Calculated properties

When Sr on Ga's site in wurtzite GaN (P63mc) (charge +1, spin 1, about Cs symmetry, nucleus: Ga with 4 N at 1.93 to 1.95 Å, 4.64 Å from the atom with the most spin, mean of 2 alike) is calculated with PBEsol on HSE06 geometries (remark: rough, as it's sensitive to the k-mesh; the isotropic part lacks core polarization), the ⁶⁹Ga isotropic hyperfine coupling is -7.06 MHz and the b(⁶⁹Ga) (axial hf term, A∥ = a + 2b) is 1.70 MHz.
We ran r2SCAN on HSE06 geometries on Zn on Ga's site next to Zr on Ga's site in beta-Ga2O3 (C2/m) (charge +1, spin 1/2, on the Ga site with 4 O at a mean 1.84 Å and the Ga site with 6 O at a mean 2.00 Å, about C1 symmetry, nucleus: Ga with 4 O at 1.81 to 1.90 Å, 1.9 Å from the atom with the most spin) (remark: the isotropic part lacks core polarization; in a test radical the isotropic part was over 25% off the all-electron value) and found that its ⁶⁹Ga isotropic hyperfine coupling is -62.1 MHz and its b(⁶⁹Ga) (axial hf term, A∥ = a + 2b) is -1.13 MHz.